Simulation summary

silanol-terminated SiO₂ (α-cristobalite, (101) face) with 4.9 single ≡Si–OH sites per nm², surface O atom (bonded to Si, and to Sb of the adsorbate; 0.3 Å below the adsorbate-free surface's top heavy atom) beside the adsorbed product of the step O-Sb(NMe2)2* + H → O-Sb(NMe2)* + HNMe2 (earlier: Sb(NMe2)3 binds at O-H and loses NMe2 as HNMe2), coverage 0.61 per nm² | r2SCAN ΔSCF on r2SCAN+rVV10 geometries (remark: its lab check passed, but had no case like this; the product may have lower forms) | initial-state part of the O 1s shift (relative to the substrate's own line): -0.43 eV